Calculated properties

Q: What does r²SCAN give for InAl2P2As (Imm2) (remark: without LO-TO splitting)?
A: The highest Γ-point phonon frequency is 435 cm⁻¹.

Task: estimate the SOGGA result for InGa<sub>3</sub>P<sub>3</sub>Sb (P3m1) (at 3 GPa) (remark: without LO-TO splitting).
Answer: highest Γ-point phonon frequency 384 cm⁻¹